RbHS2O7 (P21/c, monoclinic) by DFT-r2SCAN -> CBM effective mass 0.65 m₀
Mg14FeCrO16 (Pmmm) by r2SCAN+U -> CBM effective mass 3.50 m₀
Cs2NaGaCl6 (P-3m1, trigonal) by r2SCAN+rVV10 -> CBM effective mass 0.80 m₀
ScTaCo2Bi2 (Pmn21, orthorhombic) by DFT-r2SCAN -> CBM effective mass 1.40 m₀